DFT results

At the TASK level, HgMgSe₄Zn₂ (I4̄2m, no. 121) shows a computed excess of the least direct gap over the band gap in TASK of 0.00 eV.
At the r²SCAN level, CCdHf₂ (Cmcm, no. 63) shows a volume of 17.1 Å³ per atom.
At the HSE06 with spin-orbit coupling where it matters, at 300 K level, BiO₅Ru (P1, no. 1) (remark: without spin-orbit coupling) shows a density-of-states mass of the electrons in HSE06 of 1.75 mₑ.
According to GGA-PBEsol, AlSc₃Zn₂ (100) (Cmmm, no. 65) has a surface energy of 1.47 J/m².
At the r²SCAN level, inverse spinel FeGa₂O₄ (Imma, no. 74) shows a volume of 10.4 Å³ per atom.
According to r²SCAN, AcO₃Ti (Pm3̄m, no. 221) has a net moment of 0.00 μB per atom.
According to r²SCAN, Ir₂Nd₅O₁₂ (C2/m, no. 12) (remark: 4f moments left out) has a largest atomic moment of 0.62 μB, a magnetisation of 0.00 T and a lead of parallel spins over the best other order of -20 meV per magnetic atom.
At the r²SCAN level, Sc5AsSe5 (C2/m) shows a shear modulus of 51 GPa and a Young's modulus of 124 GPa.
According to r²SCAN+rVV10, AgPd3S4 (Pm-3n) has a density of 6.49 g/cm³, an energy above competing phases of 115 meV/atom, a cohesive energy of 3.85 eV/atom and a states at Fermi level of 0.55 per eV per atom.
According to Meep, on r²SCAN+rVV10, CaPd₆Sn₄ (P6̄m2, no. 187) has a wire-grid extinction ratio at 365 nm of 21.2 dB and a wire-grid transmittance at 365 nm of 64 %.
At the r²SCAN level, Cu₃PS₂Se₂ (Pmn2₁, no. 31) shows a hydrostatic piezoelectric coefficient of 0.3 pC/N, a least principal strain coefficient in a field along the polar axis of -1.14 pC/N, a largest piezoelectric shear coefficient of 2.5 pC/N and a largest coupling of a shear thickness vibration of 0.2 %.
According to r²SCAN's bands fitted to HSE06's (with spin-orbit coupling), CdZnTe2 (I-42d) has a band gap of the bands used, in HSE06 with spin-orbit coupling of 1.72 eV.